We ran DFT-HSE06 on a complex of a silicon dopant on a hafnium site and a lanthanum dopant on a hafnium site (Si_{Hf}–La_{Hf}) in ferroelectric orthorhombic hafnium(IV) oxide (defect charge 0, electron spin 1/2, point symmetry ~C1) (remark: a lower, rearranged state exists; the electron may be partly the host's own) and found that its total spin population on the Hf atoms is -0.02 electrons, its total spin population on the La atoms is 0.01 electrons, its total spin population on the O atoms is 1.01 electrons and its total spin population on the Si atoms is 0.00 electrons.
When a complex of a tungsten dopant on a hafnium site and a nitrogen dopant on an oxygen site (W_{Hf}–N_{O}) in hafnium zirconate (Pc) (polar orthorhombic phase, Hf and Zr in alternate (001) planes, charge -1, spin 1, on the O site with 2 Hf and 2 Zr at a mean 2.19 Å, about C1 symmetry) is calculated with DD-PBE0 on HSE06 geometries, the total spin population on the Hf atoms is 0.04 electrons, the total spin population on the N atoms is 0.07 electrons, the total spin population on the O atoms is 0.34 electrons, the total spin population on the W atoms is 1.48 electrons and the total spin population on the Zr atoms is 0.08 electrons.
We ran r2SCAN on HSE06 geometries on a complex of antisite silicon on the nitrogen sublattice and a hafnium dopant on a silicon site (Si_{N}–Hf_{Si}) in β-trisilicon tetranitride (q = -2, S = 1/2, 3-fold coordinated N site with a mean Si–N distance of 1.74 Å, approximate C1 symmetry) and found that its total spin population on the Hf atoms is 0.17 electrons, its total spin population on the N atoms is 0.28 electrons and its total spin population on the Si atoms is 0.55 electrons.
When a complex of a hafnium dopant on an yttrium site and a hafnium dopant on an yttrium site (Hf_{Y}–Hf_{Y}) in cubic yttrium sesquioxide (Ia-3) (q = -1, S = 1/2, 6-fold and 6-fold coordinated Y sites with mean O–Y distances of 2.28 and 2.28 Å, approximate C1 symmetry) is calculated with DFT-HSE06, the total spin population on the Hf atoms is 0.00 electrons, the total spin population on the O atoms is 0.37 electrons and the total spin population on the Y atoms is 0.63 electrons.